DFT (PBEsol) gives the (010) surface of Hf2CuGe in P21/m (11.2 Å film) a mean distance to the nearest neighbour of 2.536 Å, a distance between the film's outermost nuclei of 9.747 Å and a shortest distance between two atoms of 2.393 Å.
r2SCAN meta-GGA predicts that MoMn2Ga in Fm-3m (remark: doubtful) has a formation energy of -0.09 eV per atom.
rVV10 gives a 2D sheet of FeTa2S6 in C2/m (layer count 1) a density of states within about 0.2 eV of the Fermi level of 0.318 states/eV per atom, a spin polarisation near the Fermi level of -49.67 % and a largest spin moment on one atom of 2.134 μB.
SevenNet-0 (machine-learned potential) predicts that a neutral nitrogen vacancy (next to 1 P) in La3Ni2N3P2 in I4/mmm (50-atom supercell, elemental reference states) has a formation energy of 1.67 eV.
SevenNet-l3i5+D3(BJ) (machine-learned potential) predicts that a neutral hafnium vacancy in hafnium(IV) silicate in I41/amd (36-atom supercell, elemental reference states) has a formation energy of 18.02 eV.
DFT (PBEsol) predicts that a (110)-oriented slab of ErPd2Sn (thickness ≈ 9 Å, Li substituted for the outermost Er) has a mean distance to the nearest neighbour of 2.663 Å, a height between the outermost atoms of 7.782 Å and a distance from a replaced site to the nearest atom of the rest of the film of 2.586 Å.
MS-PBEl gives CsLiCdTe2 in I-4m2 an electron effective mass of 0.21 electron masses.
mBEEF gives RbEuS2O8 in C2/c a largest spin moment on one atom of 6.092 μB.